First-principles data

Compound & Symmetry & Functional & Remark & Result \\
\hline
AsPSnZn & #24 & r²SCAN+SOC & The undoped crystal's own electrons and holes change the coefficient by 10 μV/K or more up to 10¹⁸ per cm³ at 900 K, and the second set's often at heavier doping and lower temperature too. Those values hang on the gap, and on giving electrons and holes the same relaxation time. r2SCAN usually makes a gap too narrow. HSE06 gives these bands a gap of 1.13 eV & intrinsic thermopower at 600 K with a scattering rate proportional to the density of states -574 μV/K; intrinsic thermopower at 900 K with a scattering rate proportional to the density of states -376 μV/K \\
SSc₂Se₂ & #12 & HSE06+SOC & - & intrinsic thermopower at 900 K with a scattering rate proportional to the density of states 176 μV/K \\
AgCd₂InS₄ & #121 & r²SCAN+SOC & The undoped crystal's own electrons and holes change the coefficient by 10 μV/K or more up to 10¹⁸ per cm³ at 900 K, and the second set's often at heavier doping and lower temperature too. Those values hang on the gap, and on giving electrons and holes the same relaxation time. r2SCAN usually makes a gap too narrow. HSE06 gives these bands a gap of 1.77 eV & intrinsic thermopower at 600 K with a scattering rate proportional to the density of states -939 μV/K; intrinsic thermopower at 900 K with a scattering rate proportional to the density of states -613 μV/K \\
MgZnSnSe4 & I-4 & r²SCAN+SOC & - & intrinsic thermopower at 900 K with a scattering rate proportional to the density of states -894 μV/K \\
BiCa₄NTe & #63 & r²SCAN+SOC & The undoped crystal's own electrons and holes change the coefficient by 10 μV/K or more up to 10¹⁸ per cm³ at 900 K, and the second set's often at heavier doping and lower temperature too. Those values hang on the gap, and on giving electrons and holes the same relaxation time. r2SCAN usually makes a gap too narrow. HSE06 gives these bands a gap of 0.87 eV & intrinsic thermopower at 300 K with a scattering rate proportional to the density of states 334 μV/K; intrinsic thermopower at 600 K with a scattering rate proportional to the density of states 79 μV/K; intrinsic thermopower at 900 K with a scattering rate proportional to the density of states 0 μV/K \\
chalcopyrite GeP₂Zn & #122 & HSE06+SOC & - & intrinsic thermopower at 900 K with a scattering rate proportional to the density of states 100 μV/K \\
kesterite Cu₂Se₄SiZn & - & r²SCAN+SOC & The undoped crystal's own electrons and holes change the coefficient by 10 μV/K or more up to 10¹⁸ per cm³ at 900 K, and the second set's often at heavier doping and lower temperature too. Those values hang on the gap, and on giving electrons and holes the same relaxation time. r2SCAN usually makes a gap too narrow. HSE06 gives these bands a gap of 1.87 eV & intrinsic thermopower at 600 K with a scattering rate proportional to the density of states -898 μV/K; intrinsic thermopower at 900 K with a scattering rate proportional to the density of states -578 μV/K \\
Mg₂P₃Sr₂ & #12 & HSE06+SOC & - & intrinsic thermopower at 600 K with a scattering rate proportional to the density of states -108 μV/K; intrinsic thermopower at 900 K with a scattering rate proportional to the density of states -63 μV/K \\
NaPSn & #186 & HSE06+SOC & - & intrinsic thermopower at 600 K with a scattering rate proportional to the density of states -493 μV/K; intrinsic thermopower at 900 K with a scattering rate proportional to the density of states -264 μV/K \\
Au₂BaTe₂ & #141 & HSE06+SOC & - & intrinsic thermopower at 900 K with a scattering rate proportional to the density of states -674 μV/K \\
tetragonal AuCl₃Cs perovskite & - & r²SCAN+SOC & The undoped crystal's own electrons and holes change the coefficient by 10 μV/K or more up to 10¹⁸ per cm³ at 600 K and up to 10¹⁹ at 900 K, and the second set's often at heavier doping and lower temperature too. Those values, of which some even have their sign reversed, hang on the gap, and on giving electrons and holes the same relaxation time. r2SCAN usually makes a gap too narrow. HSE06 gives these bands a gap of 0.94 eV & intrinsic thermopower at 300 K with a scattering rate proportional to the density of states 202 μV/K; intrinsic thermopower at 600 K with a scattering rate proportional to the density of states -18 μV/K; intrinsic thermopower at 900 K with a scattering rate proportional to the density of states -62 μV/K \\
half-Heusler AuErSn & #216 & hybrid DFT (HSE06) & - & intrinsic thermopower at 300 K with a scattering rate proportional to the density of states 72 μV/K; intrinsic thermopower at 600 K with a scattering rate proportional to the density of states 37 μV/K; intrinsic thermopower at 900 K with a scattering rate proportional to the density of states 26 μV/K \\